Simulation summary

At the SCAN level, orthorhombic H2 Hg1 O4 Sn1 in Pmc21 shows an electron band mass of 0.24 m₀. At the rev-vdW-DF2 level, trigonal Bi3 Ge1 S7 Sb1 in P3m1 shows an electron band mass of 0.23 m₀. At the rev-vdW-DF2 level, monoclinic B2 N1 P1 in C2/m shows an electron band mass of 0.24 m₀. At the rSCAN level, Ba3CaTa2O9 in P63/mmc shows an electron band mass of 0.94 m₀. According to DFT-PBE, monoclinic ordered Mg0.5Zn0.5O in Cm (+1.5% uniaxial deformation along [001]) has an electron band mass of 0.26 m₀. According to PBE+SOC, Cd3Be2S5 in R3m has an electron band mass of 0.20 m₀. At the DFT-PBEsol level, trigonal Ge2 S3 Sn1 in P3m1 (remark: doubtful: the gap is so narrow that the bands may be inverted) shows an electron band mass of 0.08 m₀. According to DFT-PBEsol, trigonal ordered Ga0.5Al0.5N in P3m1 ((0001) biaxial strain, ε = -1%) has an electron band mass of 0.24 m₀. According to DFT-PBEsol, ZrTi3O8 in C222 has an electron band mass of 0.66 m₀. According to DFT-PBEsol, orthorhombic O6 Pb1 Sr1 Zr2 in Pmm2 (remark: doubtful) has an electron band mass of 1.28 m₀. At the DFT-PBEsol level, trigonal ordered Sn0.5Si0.5O2 in P-3m1 shows an electron band mass of 0.43 m₀. At the DFT (LDA) level, triclinic As1 Cd1 O6 V1 in P-1 shows an electron band mass of 2.86 m₀. According to PBEsol+U, MgPbHfTiO6 in F-43m has an electron band mass of 0.45 m₀. At the DFT-PBE level, orthorhombic Ba2 S3 Zn1 in Pnma ((001) biaxial strain, ε = -1%) shows an electron band mass of 0.56 m₀. At the DFT-PBEsol level, Hf2ZrSi3N8 in P1 (-1% biaxial strain in the (010) plane) shows an electron band mass of 1.09 m₀. According to PBE+D3(BJ), orthorhombic Al1 B3 N4 in Pmm2 has an electron band mass of 0.69 m₀. According to DFT (r2SCAN), monoclinic Ge1 Hf1 O14 Sc4 Si2 in Cm (in the In4HfGeSi2O14 lattice) has an electron band mass of 2.23 m₀. At the mBJ level, Al2BN3 in P63mc shows an electron band mass of 0.39 m₀. At the DFT (r2SCAN) level, tetragonal Cl12 Cs3 Pt2 Rb1 in P-4m2 (under +6.75% shear between [001] and [100]) (remark: doubtful) shows an electron band mass of 0.87 m₀. At the mBJ level, CdZn2S3 in P3m1 shows an electron band mass of 0.28 m₀. At the GLLB-SC level, orthorhombic O4 Sn1 Ti1 in Pnc2 shows an electron band mass of 1.11 m₀. At the DFT-PBEsol level, Al3As2Sb in P3m1 (remark: doubtful) shows an electron band mass of 0.10 m₀. According to DFT-PBEsol, monoclinic Al1 Cu3 In2 O6 in C2/m ((001) biaxial strain, ε = +3%) has an electron band mass of 0.48 m₀. At the GFN1-xTB (tight binding) level, 3C-silicon carbide ((111) biaxial strain, ε = +1.5%) shows an electron band mass of 0.43 m₀. In the lab, unstrained SiC (zincblende, F-43m) shows an electron mass of 0.31 m_e.